Calculated properties

rhombohedral Au₂Cu₂AgPd₃ (space group No. 160)
functional: SevenNet-0 (machine-learned potential)
remark: without LO-TO splitting
highest-frequency Γ mode without LO–TO splitting: 161 cm⁻¹